{"compound": "polar orthorhombic (Pca21) ZrO2 with Gd on 6.25% of the cation sites, Ge on 3.12% of the cation sites and compensating vacancies on 1.56% of the O sites", "system": "stress-free, one quasi-random Zr29Gd2GeO63 cell, uniform polarization reversal through the tetragonal structure", "method": "HSE06 on r2SCAN+rVV10 geometries", "remark": "not checked against measurements; probably an upper bound", "polarisation switching barrier [meV per formula unit]": 29.5}